Computed values

## Ti3GaC in Cmcm
PET-OMAD-S (machine-learned potential) results
E_form: -0.74 eV/atom

## CBiO3 in R-3m
r2SCAN+D3(BJ)-ATM results
E_form: -1.34 eV/atom

## SrPdRuGe2 in I-4m2
GAM results
E_form: -0.33 eV/atom

## ordered In0.75Ga0.25As0.75P0.25 in R3m
HSE06 hybrid DFT results
remark: doubtful: it includes the strain energy of another functional's geometry
E_form: -0.34 eV/atom

## Cs2HgSe2 in I4/mmm
PET-OMat-S (machine-learned potential) results
E_form: -0.91 eV/atom

## Ta6V2CrCo3 in Immm
MACE-MPA-0 (machine-learned potential) results
E_form: -0.07 eV/atom

## Ga6AlAs7 in I-4m2
r2SCAN meta-GGA results
E_form: -0.48 eV/atom

## NbAgNi4 in F-43m
MACE-MPA-0 (machine-learned potential) results
E_form: -0.13 eV/atom

## Zr2WTiSi4 in Pm
SCAN results
remark: doubtful: it includes the strain energy of another functional's geometry
E_form: -0.58 eV/atom

## KCl3 in R-3m
DFT-LDA results
E_form: -1.18 eV/atom

## tetragonal PbWO4
r2SCAN+rVV10 results
E_form: -2.11 eV/atom
expt.: formation enthalpy = -1121.3 kJ/mol (tetragonal, 298 K)

## Y4N3 in Pm-3m
HSE06 hybrid DFT results
E_form: -1.49 eV/atom